Simulation summary

Crystal, Theory, Remark, Thermochemical threshold energy at 0 K [eV]
gas-phase dissociative electron attachment e⁻ + AsHMe → AsMe⁻ + H, r2SCAN-D4//ωB97X-D3(BJ), not checked against measurements, 2.18
gas-phase dissociative ionization e⁻ + CuCp(N2) → Cu(N2)⁺ + Cp + 2 e⁻, B2GP-PLYP-D3(BJ)//ωB97X-D3(BJ), not checked against measurements, 10.33